Calculated properties

2H-WSe2, substitutional Re on the W site neighboring H at an interstitial site, 2H polytype, at the measured lattice, charge 0, C2v symmetry by GGA-PBEsol → average distance between the defect H atom and 2 neighboring W atoms 1.834 angstrom